Calculated properties

[ωB97M-V/SMD//B3LYP-D4] the aqueous cleavage of the B-O bond of B(OH)2-OSi(OH)3 (a cluster model of borosilicate glass) by water, 4 further explicit waters, in pure water, an alternative to the lowest path found, associative path (remark: this method missed its lab check): Gibbs energy barrier at 25 °C (largest rise from the reactants or any minimum reached first) = 57.8 kJ/mol
[ωB97M-V/SMD//B3LYP-D4] H2O, assisted by H3PO4, cleaving the Si-Si bond of SiF2-Si in water on an edge of a ten-atom silicon cluster capped with H modelling a (100) surface, microsolvated by 3 extra waters, 1 mol/L etchant, associative route, not the most favorable path found (remark: this method missed its lab check): Gibbs energy barrier at 25 °C (largest rise from the reactants or any minimum reached first) = 79.4 kJ/mol
[LC-ωPBE-D3(BJ)/SMD//B3LYP-D4] aqueous-phase scission of the Si-O linkage by H3PO4 with H3O⁺ in the Si(CH3)(OH)2-OSi(OH)3 cluster representing a low-κ organosilicate dielectric, with 3 extra water molecules treated explicitly, 1 mol L⁻¹ preassembled etchant, via an associative pathway (remark: this method missed its lab check): Gibbs energy barrier at 25 °C (largest rise from the reactants or any minimum reached first) = 79.0 kJ/mol, log10 of the Eyring rate per bond in s⁻¹ (25 °C, 1 mol/L of preassociated etchant) = -1.1
[DLPNO-CCSD(T)/CBS//B3LYP-D4 plus ωB97M-V/SMD solvation] the aqueous cleavage of the Si-O bond of Si(CH3)F2-OSiH3 (a cluster model of a low-k organosilicate) by acid hydrolysis with H3O⁺, 3 further explicit waters, etchant at 1 mol/L, associative path (remark: this method missed its lab check; probably too high, as the hydronium must stay beside the bond): Gibbs energy barrier at 25 °C (largest rise from the reactants or any minimum reached first) = 105.8 kJ/mol, log10 of the Eyring rate per bond in s⁻¹ (25 °C, 1 mol/L of etchant) = -5.7
[LC-ωPBE-D3(BJ)/SMD//B3LYP-D4] oxidation of SiH3-H at the Si-H bond by aqueous H2O2 in the presence of NH3, 3 extra explicit H2O, preassociated etchant at 1 mol/L, multistep oxidation (remark: this method missed its lab check): Gibbs energy barrier at 25 °C (largest rise from the reactants or any minimum reached first) = 130.5 kJ/mol, log10 of the Eyring rate per bond in s⁻¹ (25 °C, 1 mol/L of preassociated etchant) = -10.1
[LC-ωPBE-D3(BJ)/SMD//B3LYP-D4] reaction of F⁻ with SiF3-CF3 in water that breaks the Si-C bond (cluster model of an as-made or post-plasma low-k film), 3 additional explicit water molecules, 1 M etchant, associative mechanism (remark: this method missed its lab check): Gibbs energy barrier at 25 °C (largest rise from the reactants or any minimum reached first) = 123.3 kJ/mol, log10 of the Eyring rate per bond in s⁻¹ (25 °C, 1 mol/L of etchant) = -8.8
[ωB97M-V/SMD//B3LYP-D4] In–N bond cleavage in InCl2(H2O)-NHIn(OH)2(H2O) (a cluster model of InN) by HCl in aqueous solution, explicit solvation by 3 extra waters, 1 molar etchant in preassociated form, bond from metal to entering group formed first (remark: this method missed its lab check; the metal has fewer neighbors than in many solids, so may react far more easily than its film; the metal may hold too few waters; ωB97M-V's barriers on metals are below measured ones; forms with a further bridge, which can be much lower, were left out): Gibbs energy barrier at 25 °C (largest rise from the reactants or any minimum reached first) = 66.8 kJ/mol, log10 of the Eyring rate per bond in s⁻¹ (25 °C, 1 mol/L of preassociated etchant) = 1.1
[DLPNO-CCSD(T)/CBS//B3LYP-D4 plus ωB97M-V/SMD solvation] oxidation of the Si-Si bond of SiF3-SiH3 (Si cluster model) by H2O2(aq) with F⁻(aq), 3 extra explicit H2O, preassociated etchant at 1 mol/L, multistep oxidation (remark: this method missed its lab check): Gibbs energy barrier at 25 °C (largest rise from the reactants or any minimum reached first) = 68.1 kJ/mol, log10 of the Eyring rate per bond in s⁻¹ (25 °C, 1 mol/L of preassociated etchant) = 0.9
[PBE0-D3(BJ)/SMD//B3LYP-D4] aqueous oxidation of the Si-Si bond of SiH2(OH)-SiH2BH3⁻ (a cluster model of boron-doped silicon) by peracetic acid, 3 additional explicit waters, etchant concentration 1 mol L⁻¹, via a stepwise oxidation mechanism, not the lowest route located (remark: this method missed its lab check): Gibbs energy barrier at 25 °C (largest rise from the reactants or any minimum reached first) = 84.2 kJ/mol
[ωB97M-V/SMD//B3LYP-D4] hydrolytic cleavage of the silicon–carbon bond of the low-k organosilicate model compound Si(OH)3-CH3 by H3O⁺ in aqueous acid, 1 further explicit water, etchant at 1 mol/L, dissociative path (remark: this method missed its lab check; with so few waters the barrier may be far off): Gibbs energy barrier at 25 °C (largest rise from the reactants or any minimum reached first) = 159.4 kJ/mol, log10 of the Eyring rate per bond in s⁻¹ (25 °C, 1 mol/L of etchant) = -15.1, log10 of the second-order Eyring rate constant per bond in L mol⁻¹ s⁻¹ (25 °C, dilute limit) = -15.1
[r2SCAN-D4/SMD//B3LYP-D4] the aqueous cleavage of the Si-O bond of SiF3-OZr(OH)3 (a cluster model of a silicate of Zr) by water (helped by H3PO4), 3 further explicit waters, etchant at 1 mol/L, an alternative to the lowest path found, associative path (remark: this method missed its lab check; the metal has fewer neighbors than in many solids, so may react far more easily than its film; the metal may hold too few waters; forms with a further bridge, which can be much lower, were left out): Gibbs energy barrier at 25 °C (largest rise from the reactants or any minimum reached first) = 44.9 kJ/mol
[LC-ωPBE-D3(BJ)/SMD//B3LYP-D4] H3PO4-promoted aqueous-phase hydrolysis of the Si-O linkage in the Si(OH)3-OSi(OH)2F cluster representing SiO2, microsolvated by 3 extra waters, 1 mol/L etchant, associative route, not the most favorable path found (remark: this method missed its lab check): Gibbs energy barrier at 25 °C (largest rise from the reactants or any minimum reached first) = 69.4 kJ/mol
[ωB97M-V/SMD//B3LYP-D4] Sn-O bond-breaking step in wet etching of a tin-oxo resist by aqueous H3PO4 (cluster model Sn(CH3)2(OH)-OSn(OH)2CH3), microsolvated by 3 extra waters, 1 mol/L etchant, metal binds the entering ligand first (remark: this method missed its lab check; rough, as its top isn't a saddle; the metal has fewer neighbors than in many solids, so may react far more easily than its film; the metal may hold too few waters; ωB97M-V's barriers on metals are below measured ones; forms with a further bridge, which can be much lower, were left out): Gibbs energy barrier at 25 °C (largest rise from the reactants or any minimum reached first) = 31.8 kJ/mol, log10 of the Eyring rate per bond in s⁻¹ (25 °C, 1 mol/L of etchant) = 7.2
[LC-ωPBE-D3(BJ)/SMD//B3LYP-D4] cleavage of B-O in BF2-OSi(OH)3 (cluster model for borosilicate glass) by OH⁻/N(CH3)4⁺ in aqueous media, 3 additional explicit water molecules, 1 M preassociated etchant, alternative associative pathway, not the lowest path found (remark: this method missed its lab check; rough, as a constrained structure stands in for a saddle): Gibbs energy barrier at 25 °C (largest rise from the reactants or any minimum reached first) = 110.0 kJ/mol
[PBE0-D3(BJ)/SMD//B3LYP-D4] Si(OH)3-SiH2CH3 + HF2⁻ in water, Si-Si bond cleavage (cluster model of C-doped silicon), 3 additional explicit water molecules, 1 M etchant, associative mechanism (remark: this method missed its lab check): Gibbs energy barrier at 25 °C (largest rise from the reactants or any minimum reached first) = 88.4 kJ/mol, log10 of the Eyring rate per bond in s⁻¹ (25 °C, 1 mol/L of etchant) = -2.7
[r2SCAN-D4/SMD//B3LYP-D4] the aqueous cleavage of the Si-O bond of SiF3-OSiH3 (a cluster model of SiO2) by HF, 4 further explicit waters, etchant at 1 mol/L, associative path (remark: this method missed its lab check): Gibbs energy barrier at 25 °C (largest rise from the reactants or any minimum reached first) = 25.5 kJ/mol, log10 of the Eyring rate per bond in s⁻¹ (25 °C, 1 mol/L of etchant) = 8.3
[r2SCAN-D4/SMD//B3LYP-D4] Si–Ge bond oxidation in SiH(GeH3)(OH)-GeH3 (SiGe model cluster) by aqueous ClO⁻, 3 additional explicit waters, etchant concentration 1 mol L⁻¹, via a stepwise oxidation mechanism, not the lowest route located (remark: this method missed its lab check; only the oxidant's O transfer was searched, and its Cl transfer may be much faster; ωB97M-V's barriers for Ge and SiGe are far above those from measured etch rates): Gibbs energy barrier at 25 °C (largest rise from the reactants or any minimum reached first) = 36.1 kJ/mol
[r2SCAN-D4/SMD//B3LYP-D4] aqueous reaction of OH⁻ and N(CH3)4⁺ with Si(NH2)(OH)2-NH2 (a model cluster for Si3N4) that breaks the Si–N bond, with 3 extra water molecules treated explicitly, 1 mol L⁻¹ preassembled etchant, via an associative pathway (remark: this method missed its lab check; ωB97M-V's Si-N barriers are far below those from measured etch rates): Gibbs energy barrier at 25 °C (largest rise from the reactants or any minimum reached first) = 59.3 kJ/mol, log10 of the Eyring rate per bond in s⁻¹ (25 °C, 1 mol/L of preassociated etchant) = 2.4
[LC-ωPBE-D3(BJ)/SMD//B3LYP-D4] the aqueous cleavage of the Si-O bond of Si(C(CH3)3)(OH)2-OSiH3 (a cluster model of a low-k film or a silane's monolayer) by HF2⁻, 3 further explicit waters, etchant at 1 mol/L, associative path (remark: this method missed its lab check): Gibbs energy barrier at 25 °C (largest rise from the reactants or any minimum reached first) = 80.2 kJ/mol, log10 of the Eyring rate per bond in s⁻¹ (25 °C, 1 mol/L of etchant) = -1.3
[ωB97M-V/SMD//B3LYP-D4] the aqueous cleavage of the Ge-O bond of GeF3-OSi(OH)3 (a cluster model of a silicate of Ge) by H2O2 (keeping its O-O bond), 3 further explicit waters, etchant at 1 mol/L, an alternative to the lowest path found, associative path (remark: this method missed its lab check; rough, as a constrained structure stands in for a saddle): Gibbs energy barrier at 25 °C (largest rise from the reactants or any minimum reached first) = 46.8 kJ/mol
[ωB97M-V/SMD//B3LYP-D4] the aqueous cleavage of the Ga-P bond of Ga(OH)2(H2O)-PH2 (a cluster model of GaP) by HF, 3 further explicit waters, etchant at 1 mol/L, direct path with no adduct (remark: this method missed its lab check; the metal has fewer neighbors than in many solids, so may react far more easily than its film; the metal may hold too few waters; ωB97M-V's barriers on metals are below measured ones): Gibbs energy barrier at 25 °C (largest rise from the reactants or any minimum reached first, even off the path) = 75.3 kJ/mol, log10 of the Eyring rate per bond in s⁻¹ (25 °C, 1 mol/L of etchant) = -0.4
[LC-ωPBE-D3(BJ)/SMD//B3LYP-D4] the aqueous cleavage of the Ge-Ge bond of GeH(GeH3)(OH)-GeH3 (a cluster model of germanium) by acid hydrolysis with H3O⁺, 3 further explicit waters, etchant at 1 mol/L, direct path with no adduct (remark: this method missed its lab check; probably too high, as the hydronium must stay beside the bond; ωB97M-V's barriers for Ge and SiGe are far above those from measured etch rates): Gibbs energy barrier at 25 °C (largest rise from the reactants or any minimum reached first) = 184.0 kJ/mol, log10 of the Eyring rate per bond in s⁻¹ (25 °C, 1 mol/L of etchant) = -19.4
[PBE0-D3(BJ)/SMD//B3LYP-D4] aqueous reaction of HF2⁻ and NH4⁺ with Si(NHSiH3)2(NH2)-NHSiH3 (a model cluster for Si3N4) that breaks the Si–N bond, with 3 extra water molecules treated explicitly, 1 mol L⁻¹ preassembled etchant, via an associative pathway (remark: this method missed its lab check; probably overstates the barrier, as another protonated group would leave first; ωB97M-V's Si-N barriers are far below those from measured etch rates): Gibbs energy barrier at 25 °C (largest rise from the reactants or any minimum reached first) = 43.2 kJ/mol, log10 of the Eyring rate per bond in s⁻¹ (25 °C, 1 mol/L of preassociated etchant) = 5.2
[PBE0-D3(BJ)/SMD//B3LYP-D4] acid hydrolysis of the B-O bond in B(OH)2-OSi(OH)3 (a borosilicate glass cluster model) with H3O⁺ in aqueous solution, microsolvated by 6 extra waters, 1 mol/L etchant, associative route, not the most favorable path found (remark: this method missed its lab check; probably too high, as the hydronium must stay beside the bond): Gibbs energy barrier at 25 °C (largest rise from the reactants or any minimum reached first) = 51.9 kJ/mol
[ωB97M-V/C-PCM//B3LYP-D4] the aqueous oxidation of the Al-Sb bond of AlCl2(H2O)-SbH2 (a cluster model of AlSb) by Br2, 3 further explicit waters, etchant at 1 mol/L, one-step oxidation (remark: this method missed its lab check; rough, as its top isn't a saddle; the metal has fewer neighbors than in many solids, so may react far more easily than its film; the metal may hold too few waters; ωB97M-V's barriers on metals are below measured ones): Gibbs energy barrier at 25 °C (largest rise from the reactants or any minimum reached first) = 3.2 kJ/mol, log10 of the Eyring rate per bond in s⁻¹ (25 °C, 1 mol/L of etchant) = 12.2
[ωB97M-V/C-PCM//B3LYP-D4] Ga–As bond cleavage in GaCl2(H2O)-AsH2 (a cluster model of GaAs) by HBr in aqueous solution, pathway via initial coordination of the entering group to the metal, an alternative to the lowest one located, 3 additional explicit waters, preassembled etchant at 1 mol/L (remark: this method missed its lab check; the metal has fewer neighbors than in many solids, so may react far more easily than its film; the metal may hold too few waters; ωB97M-V's barriers on metals are below measured ones): Gibbs energy barrier at 25 °C (largest rise from the reactants or any minimum reached first) = 56.3 kJ/mol
[r2SCAN-D4/SMD//B3LYP-D4] aqueous cleavage of the Si-Si bond of SiF3-SiH2CH3 (a cluster model of carbon-doped silicon) by HF, 3 additional explicit water molecules, 1 M etchant, associative mechanism (remark: this method missed its lab check): Gibbs energy barrier at 25 °C (largest rise from the reactants or any minimum reached first) = 102.7 kJ/mol, log10 of the Eyring rate per bond in s⁻¹ (25 °C, 1 mol/L of etchant) = -5.2
[ωB97M-V/SMD//B3LYP-D4] Ta–O bond cleavage in TaO(OH)2-OTaO(OH)2 (a cluster model of Ta2O5) by H3PO4 in aqueous solution, microsolvated by 4 additional H2O, etchant at 1 M, associative route (new group binds the metal first), not the lowest identified (remark: this method missed its lab check; the vibrations don't confirm a saddle; the metal has fewer neighbors than in many solids, so may react far more easily than its film; the metal may hold too few waters; ωB97M-V's barriers on metals are below measured ones; forms with a further bridge, which can be much lower, were left out): Gibbs energy barrier at 25 °C (largest rise from the reactants or any minimum reached first) = 63.9 kJ/mol
[LC-ωPBE-D3(BJ)/SMD//B3LYP-D4] aqueous hydrolytic cleavage of the Si–Si bond of SiH3–SiH3 by water, a molecular cluster model of silicon, no extra explicit H2O, [etchant] = 1 M, direct route, no adduct (remark: this method missed its lab check): Gibbs energy barrier at 25 °C (largest rise from the reactants or any minimum reached first) = 191.1 kJ/mol, log10 of the Eyring rate per bond in s⁻¹ (25 °C, in pure water) = -20.7
[LC-ωPBE-D3(BJ)/SMD//B3LYP-D4] H3O⁺-mediated hydrolytic cleavage of the Si–Si bond in the silicon model cluster SiHF2-SiH3 in aqueous acid, 3 additional explicit water molecules, 1 M etchant, associative mechanism (remark: this method missed its lab check; probably too high, as the hydronium must stay beside the bond): Gibbs energy barrier at 25 °C (largest rise from the reactants or any minimum reached first) = 163.2 kJ/mol, log10 of the Eyring rate per bond in s⁻¹ (25 °C, 1 mol/L of etchant) = -15.8
[ωB97M-V/SMD//B3LYP-D4] the aqueous cleavage of the Si-O bond of Si(OH)3-OSi(OH)2F (a cluster model of SiO2) by HF with H3O⁺, 3 further explicit waters, etchant at 1 mol/L, its parts already together, associative path (remark: this method missed its lab check; a lower path may exist): Gibbs energy barrier at 25 °C (largest rise from the reactants or any minimum reached first) = 59.9 kJ/mol, log10 of the Eyring rate per bond in s⁻¹ (25 °C, 1 mol/L of preassociated etchant) = 2.3
[r2SCAN-D4/SMD//B3LYP-D4] Si-O bond breaking by H2O2(aq), without O-O scission, in SiO2 modeled as a SiF3-OSiH3 cluster, microsolvated by 3 extra waters, 1 mol/L etchant, associative route, not the most favorable path found (remark: this method missed its lab check): Gibbs energy barrier at 25 °C (largest rise from the reactants or any minimum reached first) = 52.4 kJ/mol